Formula	Space group	Functional	B0 [GPa]	measured
scandium	Fm-3m, no. 225	DFT-LDA	59	Sc (α, close-packed hexagonal, P63/mmc): bulk modulus 56.6 GPa (300 K)
zinc metasilicate	R3c, no. 161	SevenNet-l3i5 (machine-learned potential)	230	ZnSiO3 (ilmenite): bulk modulus 216 GPa (K' assumed 4, static compression XRD)
NiPdSi2	Pmn21, no. 31	PET-OMat-S (machine-learned potential)	150	-
CoTc3	Pm-3m	MACE-MPA-0 (machine-learned potential)	304	-
Mo6C5	C2/m, no. 12	GGA-PBEsol	221	-
Ga2Al2Sb3As	Pm, no. 6	PET-OMAD-S (machine-learned potential)	52	-
CuAgAl2Se4	I-4, no. 82	PBE+D3(BJ)	64	-
Mg2ZnHgSeTe3	Pm	PET-OMAD-S (machine-learned potential)	40	-
In2CS	P3m1, no. 156	GGA-PBEsol	74	-
MgZn3CdO5	Cm, no. 8	SevenNet-0 (machine-learned potential)	118	-
CdPb2Cl6	P-31m	DFT-LDA	50	-
InGaSSe	R3m	PBE+D3(BJ)	30	-